Calculated properties

ScCu₂Ge₂ in P4/nmm by r²SCAN => E_f -0.4 eV/atom
Rh3Zn3Sb in R-3m by r²SCAN => calculated SOC-corrected band gap 0.00 eV
Ca₂CuAl₇ in P-4m2 by r²SCAN => G 40.7 GPa, modulus of elasticity in tension 101 GPa, Poisson's ratio ν 0.24, ρ 2.75 g/cm³, bulk modulus 64.6 GPa, universal anisotropic index 0.17
ZrFe2P2 in I4/mmm by r²SCAN => dNN(Fe–P) 2.17 angstrom, dNN(Zr–P) 2.87 angstrom
YMgCo₄ in F-43m by r²SCAN => CIELAB lightness L* 82, a* (CIELAB colour) 2, CIE 1976 b* coordinate 6, chroma C* 6
La₆Sn₂SbSe₃ in C2/m by r2SCAN+rVV10 => elastic modulus c44 60.4 GPa, elastic modulus c55 26.0 GPa, elastic modulus c66 25.3 GPa, elastic modulus c15 17.7 GPa, elastic modulus c25 -8.0 GPa, elastic modulus c35 -5.9 GPa
ScRuSb in P-62m by r²SCAN => average net Bader charge per Sc atom 1.56 e, average net Bader charge per Ru atom -0.80 e, average net Bader charge per Sb atom -0.77 e
Pu₂Pt in Pnma by r²SCAN => Pu spin moment magnitude (with SOC) 4.93 μB, total spin moment M_spin with spin–orbit coupling (SOC) 11.44 μB per formula unit
Ba₆Pt₂Br₃Cl in C2/m by r2SCAN+rVV10 => n(Ba 5p) per atom summed over filled states 5.9, Ba 5p-band center vs. EF (occupied states) -14.64 eV, n(Pt 5d) per atom summed over filled states 9.5, Pt 5d-band center vs. EF (occupied states) -3.22 eV, n(Br 4p) per atom summed over filled states 5.8, Br 4p-band center vs. EF (occupied states) -5.89 eV
FrAtBr2 in R-3m by r2SCAN+rVV10 => E_f -1.1 eV/atom
Mg₁₆CuAl₁₂ in Cm by r²SCAN => ρλ along the worst axis 20.2 ×10⁻¹⁶ Ω m²
MgNi₃B₂ in P6₄22 by r²SCAN => ρλ along the worst axis 57.0 ×10⁻¹⁶ Ω m²